DFT results

- 4H-SiC (P63mc), interstitial Ni, 4H polytype, charge +2, spin 1, about C3v symmetry, nucleus: C with 4 Si at 1.91 to 1.95 Å and 1 Ni at 2.26 Å, 2.26 Å from the atom with the most spin, mean of 3 alike: HSE06 ¹³C hyperfine tensor eigenvalue with the smallest absolute value 16.6 MHz, principal ¹³C hyperfine coupling constant of intermediate magnitude 16.8 MHz, A(¹³C) principal value (largest in magnitude) 32.8 MHz, core polarisation term of the ¹³C isotropic HFCC -4.56 MHz
- C (Fd-3m), B on C's site next to a vacancy of C, charge -1, spin 1, about C3v symmetry, nucleus: C with 4 C at 1.54 to 1.56 Å, 2.46 Å from the atom with the most spin, mean of 3 alike: HSE06 ¹³C hyperfine tensor eigenvalue with the smallest absolute value 11.3 MHz, principal ¹³C hyperfine coupling constant of intermediate magnitude 11.5 MHz, A(¹³C) principal value (largest in magnitude) 17.1 MHz, core polarisation term of the ¹³C isotropic HFCC -1.71 MHz